the insertion of Al(CH3) into ClH2Si-I was studied in MP2 (PySCF), where its binding energy of the complex equals 15.63 kJ/mol, its insertion barrier equals 6.20 kJ/mol and its reaction energy equals -191.51 kJ/mol.

Within r2SCAN (our DFT code), the Co Σ11(113) grain boundary with N at interstitial site 1 is found to have a specific resistance of 0.9896 fΩ m².

a Σ27(115) grain boundary in Rh with B at interstitial site 1 was studied in r2SCAN (our DFT code, on a learned potential's structure, mesh ang: 36), where its segregation energy per defect equals -1.11 eV and its boundary energy equals 0.486 J/m².

boron replacing silicon at site 1 (surrounded by 2 Ge and 2 Si) in atomic layer 3 of sample 1 of an amorphous Ti0.62(Si,Ge)0.38 contact on Si0.5Ge0.5 was studied in HSE06+SOC, where its segregation energy from the bulk equals -0.334 eV and its shift of the electron barrier equals 0.471 eV.

Within hybrid DFT (HSE06), Si hopping along O-Si⁴⁺-O in amorphous SiO2, model E (around 32: Si-O-Si 120° and 133°) at +1.5% strain is found to have an energy change in the hop of 0.403 eV and a migration barrier of 2.02 eV.

oxygen on a monolayer of Re on Re on V(110) at +5.5% strain was studied in r2SCAN (our DFT code, free layers: 2, layers: 4, spin orbit: False), where its O adsorption energy at 1/4 ML equals -4.02 eV and its O adsorption energy from 1/4 to 1/2 ML equals -3.77 eV.

Within the mean of r2SCAN and BEEF-vdW, an O adlayer on a monolayer Re film on the Ru(0001) substrate is found to have a O adsorption energy at 1/4 ML of -3.36 eV, a O adsorption energy from 1/4 to 1/2 ML of -3.24 eV, a O adsorption energy from 1/2 to 1 ML of -2.93 eV, a change in work function at 1/4 ML of -0.01 eV and an energy of swapping the top two layers under oxygen of 0.084 eV/atom.

Within PET-MAD (a learned potential), atomic oxygen on a +2% strained Be(0001) surface is found to have a O adsorption energy at 1/4 ML of -4.65 eV, a O adsorption energy from 1/4 to 1/2 ML of -4.89 eV, a O adsorption energy from 1/2 to 1 ML of -4.09 eV and a upright O vibration at 1/4 ML of 440 cm⁻¹.

Within the mean of r2SCAN and BEEF-vdW, atomic oxygen on a -3% strained Ni(111) surface is found to have a O adsorption energy at 1/4 ML of -2.22 eV, a O adsorption energy from 1/4 to 1/2 ML of -1.02 eV, a O adsorption energy from 1/2 to 1 ML of 0.671 eV, a change in work function at 1/4 ML of 0.95 eV, a upright O vibration at 1/4 ML of 534 cm⁻¹ and an energy of swapping the top two layers under oxygen of 0.00 eV/atom.

Within hybrid DFT (HSE06), the N diffusion step along O-Si⁴⁺-O in a-SiO2 (model A, site 79, θ(Si-O-Si) = 137°, 138°) is found to have a formation energy relative to the atom in crystalline Si of 2.91 eV, an energy change in the hop of -0.0906 eV and a migration barrier of 2.37 eV.

Within a tunnelling model on HSE06+SOC, Ga for Si in plane 3 (site 1, with 1 Ge and 3 Si as neighbours) at a contact of amorphous Ti0.33(Si,Ge)0.67 on Si0.5Ge0.5, sample 3 is found to have a log10 of the contact resistivity in Ω cm² of -9.28.

Within DFT (r2SCAN), sample 4 of silicon contacted by amorphous Ti0.33Si0.67 with the Si atom at site 3 of plane 1 (adjacent to 1 Ti and 3 Si) replaced by Ga is found to have a volume added by the dopant of 3.87 Å³, an energy left once the dopant is taken out of 0.00095 eV and a volume change left once the dopant is taken out, in size of 0.22 Å³.

a (10-11) grain boundary in ruthenium where N occupies void 1 and S replaces the host atom at the compressed site was studied in PET-MAD (a learned potential), where its segregation energy per defect equals -0.525 eV and its excess volume equals 1.70 Å.

O2 with 1/2 ML coadsorbed oxygen on an Os(0001)-supported Re monolayer at -3% strain was studied in PET-MAD (a learned potential), where its O2 dissociation barrier equals 0.00 eV and its O2 dissociative adsorption energy equals -7.61 eV.

Within PET-MAD (a learned potential, unrelaxed), substitutional Se on Si site 2 (2 Ti, 1 Ge and 2 Si neighbors) in the amorphous Ti0.50(Si,Ge)0.50 contact layer on Si0.5Ge0.5 (sample 19) is found to have a segregation energy from the bulk of -1.75 eV.

Within PET-MAD (a learned potential), a (10-15) grain boundary in Ru with O in hole 1 and S for its roomy atom and C for its tight atom is found to have a segregation energy per defect of -1.08 eV, a boundary energy of 0.123 J/m² and an excess volume of 0.960 Å.